Computed values

Calculations on trigonal ZnCdMg2O4 (space group P3m1) with r²SCAN+D4 yield an electron band mass of 0.31 mₑ.

With r2SCAN meta-GGA, we obtain for orthorhombic VTlF8 (space group Amm2) an electron band mass of 0.56 mₑ.

With r2SCAN meta-GGA, we obtain for orthorhombic GaPd2Ti2Sb (space group Ama2) (under 5 GPa pressure) (remark: doubtful) an electron band mass of 1.09 mₑ.

With optB86b-vdW, we obtain for O1-NiO2 (space group P-3m1) (remark: doubtful: it relaxed to a cell whose proportions differ from the given one's by over 8%) an electron band mass of 0.76 mₑ.

Calculations on alpha-cristobalite SiO2 (+2.25% shear deformation between [001] and [100]) with mBEEF yield an electron band mass of 0.56 mₑ. Experiment gives SiO2 (amorphous) an electron mass of 0.5 m_e (film, tunnelling effective mass, thermally grown thin oxide, Fowler-Nordheim tunnelling).

Calculations on dimorphite (As4S3) with rev-vdW-DF2 yield an electron band mass of 0.81 mₑ.

With r²SCAN+rVV10, we obtain for monoclinic Bi3InSTe5 (space group Cm) (remark: doubtful) an electron band mass of 0.18 mₑ.

Calculations on alpha-tetrathiafulvalene (C6H4S4) (space group P21/c) with DFT-LDA (remark: doubtful) yield an electron band mass of 1.48 mₑ.

Calculations on triclinic C14H4Br6N4 (space group P-1) with r²SCAN+D3(BJ) (remark: doubtful) yield an electron band mass of 4.74 mₑ.

With rMS-RPBEl, we obtain for trigonal AgRbSiF6 (space group P312) an electron band mass of 0.78 mₑ.

Calculations on trigonal Mo2ZnMgN4 (space group P-3m1) (ε_[0001] = -2.4%, uniaxial) with r2SCAN meta-GGA yield an electron band mass of 0.53 mₑ.

Calculations on monoclinic ordered GaSe0.5S0.5 (space group P2/m) (ε_[010] = -0.5%, uniaxial) with AK13 yield an electron band mass of 0.49 mₑ.

With GGA-PBEsol, we obtain for M-type TaLuO4 (-1% (100) biaxial strain) an electron band mass of 1.49 mₑ.

Calculations on orthorhombic TiAgCu3Te4 (space group I222) (-2.4% (001) biaxial strain, out-of-plane dimension fixed) with GLLB-SC yield an electron band mass of 0.74 mₑ.

With rVV10, we obtain for tetragonal CS2 (space group P4_2/mnm) (+0.75% (001) biaxial strain) an electron band mass of 1.03 mₑ.

With GGA-PBEsol, we obtain for orthorhombic ordered Ga0.625Al0.375As (space group Amm2) an electron band mass of 0.06 mₑ.

Calculations on InTlF6 (space group R-3) with r2SCAN meta-GGA yield an electron band mass of 0.53 mₑ.

Calculations on InIrF6 (space group R-3) with GGA-PBEsol yield an electron band mass of 0.57 mₑ.

Calculations on monoclinic GeSi13 (space group Cm) (ε_[010] = -0.8%, uniaxial) with GGA-PBEsol (remark: doubtful) yield an electron band mass of 0.26 mₑ.

With r2SCAN meta-GGA, we obtain for Pb2Hg2S3Te (space group R3m) an electron band mass of 0.14 mₑ.

With HSE06+D3(BJ), we obtain for triclinic CH8N4O4Se (space group P-1) an electron band mass of 0.87 mₑ.

Calculations on cubic SnOsNbLi (space group F-43m) with r2SCAN meta-GGA yield an electron band mass of 0.38 mₑ.

Calculations on InGa5Al2As8 (space group C2) (at 1.5 GPa) with GGA-PBEsol yield an electron band mass of 0.06 mₑ.

Calculations on tetragonal ordered Ba0.5Sr0.5Cl2 (space group P4/mmm) with GAM yield an electron band mass of 0.46 mₑ.